First-principles data

bare Cu(111) vs. methylated a-SiO2 as a SiOCH model (2.8 nm⁻² Si-CH3, 1.4 nm⁻² OH), initial uptake of (benzene)(1,3-cyclohexadiene)ruthenium with no inhibitor, partial pressure of the precursor: 10 Pa by transition-state theory on r2SCAN+rVV10 (no better than guessing on published processes) (remark: this method missed its lab check on sticking probabilities; first steps on ideal surfaces, not a film's selectivity; one patch of a glass that a learned potential made; the limits are for a further step that takes 1 s or no time; the slab may have a lower form; this approach missed its lab check on selectivity; uptake on Cu(111) may be too high; uptake on SiOCH may be too low) -> lower limit of the common logarithm of the Cu(111)-to-SiOCH uptake-rate ratio at 150 °C 6.9, lower limit of the common logarithm of the Cu(111)-to-SiOCH uptake-rate ratio at 250 °C 5.9, lower limit of the common logarithm of the Cu(111)-to-SiOCH uptake-rate ratio at 350 °C 5.3, upper limit of the log10 uptake-rate ratio Cu(111)/SiOCH at 150 °C 9.3, upper limit of the log10 uptake-rate ratio Cu(111)/SiOCH at 250 °C 10.4, upper limit of the log10 uptake-rate ratio Cu(111)/SiOCH at 350 °C 11.2